Compound & System & Functional & Remark & E$_B$(Zn 2p3/2) (adsorbate-free surface E$_{vac}$ = 0, calibrated to one experimental line) [eV] \\
\hline
hydroxylated wurtzite ZnO(0001) (5.6 bridging OH/nm²) & surface Zn atom (bonded to 4 O; 1.3 Å below the adsorbate-free surface's top heavy atom; one of 2 alike) beside the adsorbed product of the step O-SnMe3* + H2O → O-SnMe2(OH)* + CH4 (earlier: SnMe4 binds at O-H and loses Me as CH4), surface concentration Γ = 0.92 nm⁻² & HSE06 ΔSCF on r2SCAN+rVV10 geometries & its lab check passed, but had no case like this; the slab has an unscreened polarization field; the slab's own field lowers the top's lines by roughly 0.2 eV against the substrate's; its calibration, in a metal, may not carry over; the product may have lower forms & 1024.55 \\